Simulation summary

## LaBi2O4Cl (P4/mmm), +2.25% shear strain between [110] and [001]
PET-OMat-S (machine-learned potential) results
remark: without LO-TO splitting
maximum zone-center phonon frequency (no LO-TO splitting): 517 1/cm